{"compound": "YHg", "space_group": "Pm-3m", "system": "(110) facet", "method": "r2SCAN+rVV10", "surface energy σ [J m-2]": 1.20}
{"compound": "CaFeSi", "space_group": "P4/nmm", "method": "r2SCAN", "theoretical band gap [eV]": 0.00}
{"compound": "SrZn2O3", "space_group": "Immm", "method": "r2SCAN", "G [GPa]": 61, "tensile modulus [GPa]": 158}
{"compound": "Fe3Ni2", "space_group": "I4/mmm", "system": "(101) surface", "method": "r2SCAN", "surface energy σ [J m-2]": 2.56}
{"compound": "Ca3In2O6", "space_group": "Pmc21", "system": "(001) facet", "method": "r2SCAN", "surface energy σ [J m-2]": 1.33}
{"compound": "NbTe5", "space_group": "P21/m", "method": "r2SCAN+D4", "atomic volume [Å^3/atom]": 32.6}
{"compound": "DyCoSi", "space_group": "Pnma", "method": "r2SCAN", "formation energy from the elements [eV atom⁻¹]": -0.68}
{"compound": "L21 Co2TaGa", "system": "(110) facet", "method": "r2SCAN", "remark": "on (110), next to Co and Ta", "r2SCAN energy of H2 fragments coadsorbed on neighboring sites [eV]": -2.00}
{"compound": "In2AlSb3", "space_group": "I-4m2", "system": "(112) facet", "method": "r2SCAN", "surface energy σ [J m-2]": 0.62}
{"compound": "K4CdAs2", "space_group": "R-3m", "method": "r2SCAN", "magnetic moment [μB/atom]": 0.00}
{"compound": "Cu2InGaTe4", "space_group": "I-4", "method": "HSE06 with spin-orbit coupling", "CBM k-linear spin-splitting strength (HSE06+SOC) [eV Å]": 0.13, "Rashba character of the spin texture around the conduction band minimum in HSE06 [%]": 0.00, "uniaxial spin fraction at the CB edge (HSE06) [%]": 50, "HSE06 overall share of conduction-band-edge spins along a single axis [%]": 50, "valence-band-edge valley splitting calculated with HSE06 [meV]": 0.000, "E_g^dir − E_g (HSE06+SOC) [eV]": 0.00}
{"compound": "LaPd4P2", "space_group": "P42/mnm", "system": "(211) facet", "method": "r2SCAN", "H adsorption energy (r2SCAN) [eV]": -0.43, "S adsorption energy (r2SCAN) [eV]": -1.275, "r2SCAN-calculated ΔΔE_ads(H − S) [eV]": 0.84}
{"compound": "beta-germanium diselenide", "system": "Ni in an interstitial position (Ni_{i})", "method": "the study of a defect in HSE06 (with r2SCAN+rVV10's lattice and size correction)", "E_C − E_D (HSE06) [eV]": 0.61, "distance of the deepest charge transition level from the closer band edge, calculated with HSE06 [eV]": 0.61}
{"compound": "Ba2SrTi2O7", "space_group": "I4/mmm", "method": "DD-RSH-CAM with spin-orbit coupling", "theoretical band gap [eV]": 4.59}
{"compound": "Co2HfAl", "space_group": "Fm-3m", "system": "(110) facet", "method": "r2SCAN", "C adsorption energy (r2SCAN) [eV]": 1.086, "r2SCAN-calculated adsorption energy E_ads for CH3 [eV]": 0.23, "E_ads(C) − E_ads(CH3) (r²SCAN) [eV]": 0.85}
{"compound": "Ba2Pd5Sn3", "space_group": "Ibam", "system": "(101) facet", "method": "r2SCAN", "surface energy σ [J m-2]": 0.73}